Simulation summary

r²SCAN predicts that TiIrBe2 [Fm-3m] has a compression modulus of 202 GPa.
r²SCAN+rVV10 predicts that ordered Ba0.5Sr0.5O [R-3m, rhombohedral] has a compression modulus of 87 GPa.
r²SCAN gives ScHfGe4 [Amm2, orthorhombic] a compression modulus of 101 GPa.
r²SCAN gives L21 Co2HfGa a compression modulus of 164 GPa.
r²SCAN+rVV10 predicts that SnSe3 [P21/m, monoclinic] has a compression modulus of 21 GPa.
PBEsol gives Sc4Ag3Zn [P4/mmm, tetragonal] a compression modulus of 90 GPa.
r²SCAN predicts that Fe13Ir3 [Pm-3m, cubic] has a compression modulus of 211 GPa.
PBEsol predicts that BaIn2Ge2 [P-3m1, trigonal] has a compression modulus of 46 GPa.
LDA gives InAsS [Pnma, orthorhombic] a compression modulus of 27 GPa.
r²SCAN predicts that LiNd2S3 [C2/m, monoclinic] has a compression modulus of 63 GPa.
PBEsol gives CoNi2Sn4 [C2/m] a compression modulus of 119 GPa.
r²SCAN gives Hf3SnO8 [P2, monoclinic] a compression modulus of 191 GPa.
r²SCAN predicts that Sc2SbS [Pnma, orthorhombic] has a compression modulus of 83 GPa.
r²SCAN+rVV10 predicts that NaNbO2 [P63/mmc, hexagonal] has a compression modulus of 167 GPa.
r²SCAN predicts that ScFeCo2 [R-3m, rhombohedral] has a compression modulus of 146 GPa.
r²SCAN gives GdHIF [R-3m, rhombohedral] a compression modulus of 25 GPa.
r²SCAN gives SrLa2WO7 [P21/c, monoclinic] a compression modulus of 106 GPa.
PBEsol predicts that Ti4ZnIn3 [P4/mmm, tetragonal] has a compression modulus of 112 GPa.
r²SCAN+rVV10 gives ZrGeTe [P4/nmm] a compression modulus of 51 GPa.
r²SCAN+rVV10 predicts that Li5H4 [P-3m1, trigonal] has a compression modulus of 31 GPa.
r²SCAN predicts that MgNi4Al8 [I4/mmm] has a compression modulus of 131 GPa.
r²SCAN gives Bi4ZnO9 [P2/c, monoclinic] a compression modulus of 87 GPa.
r²SCAN predicts that CuCo4GaSe8 [F-43m, cubic] has a compression modulus of 97 GPa.
r²SCAN predicts that Y3GaC [Pm-3m] has a compression modulus of 84 GPa.